Computed values

According to r2SCAN, Mo replacing Al (Mo<sub>Al</sub>) in alpha-Al<sub>2</sub>O<sub>3</sub> (most stable geometry for each charge state) (remark: the supercell may bias an open shell's anisotropy; not checked against measurements) has a slope of the formation energy with tensile biaxial strain in the (001) plane (charge +1, Fermi level at the valence band top) of -129 meV/% and a slope of the formation energy with tensile strain under uniaxial stress along [100] (charge +1, Fermi level at the valence band top) of -45 meV/%.